Calculated properties

With r2SCAN, we obtain for Pd6Pt2Sn (space group C2/m) a real dielectric function ε1(633 nm) of -13 and an imaginary part of the dielectric function at 633 nm of 20.

With r2SCAN, we obtain for CsN2O6Tl (space group C2/c) a number of electrons in occupied 2p states per N atom of 1.8, a mean energy of the filled nitrogen 2p states measured from the valence band edge of -7.65 eV, a number of electrons in occupied 2p states per O atom of 4.5 and a mean energy of the filled oxygen 2p states measured from the valence band edge of -2.97 eV.

Calculations on TmZn2 (space group Imma) with r2SCAN yield an elastic constant C11 of 166 GPa, an elastic constant C12 of 38.2 GPa, an elastic constant C13 of 49.9 GPa, an elastic constant C22 of 137 GPa, an elastic constant C23 of 49.9 GPa and an elastic constant C33 of 136 GPa.

Calculations on 6H-I2Pb (space group P3m1) with r2SCAN shifted to the HSE06 gap + SOC yield a theoretical absorption onset relative to the band gap of 0.05 eV, a direct-transition absorption onset at α = 10 × 10⁴ cm⁻¹ of 2.67 eV, an α_direct at λ = 589 nm of 0.98 per μm and an ideal solar conversion efficiency of a 0.5 micron thick PV cell without phonon-assisted absorption of 19.7 %.

With r2SCAN+rVV10, we obtain for C14H32Gd2O28 (space group P-1) a distance to the convex hull of 91 meV atom⁻¹, a cohesive energy of the solid of 4.68 eV/atom and a D_calc of 2.46 g/cm³.

Calculations on Mg(VO)2(PO4)2 (space group C2/m) with r2SCAN+U yield an effective electron mass in the c direction of 10 m0 and an electron effective mass perpendicular to the bc plane of 45 m0.

With r2SCAN+rVV10, we obtain for AsAu2Fr (space group Cmcm) a theoretical bandgap of 1.00 eV.

Calculations on AgF6Na2Tl (space group R3) with r2SCAN yield an average volume per atom of 14.9 Å³/atom.